With r2SCAN+rVV10, we obtain for a (010)-oriented surface of Rb<sub>2</sub>Se<sub>3</sub> in Cmc2<sub>1</sub> (outermost layer Se, subsurface 2 Se) an E<sub>surf</sub> of 0.38 J m⁻².